Computed values

Calculations on CH<sub>3</sub>CHCHC(CH<sub>3</sub>)O* → CH<sub>3</sub>CCHC(CH<sub>3</sub>)O* + H* on Mo(110) with optB88-vdW//rev-vdW-DF2 (remark: not checked against measurements) yield a reaction energy (each species adsorbed separately) of -0.72 eV.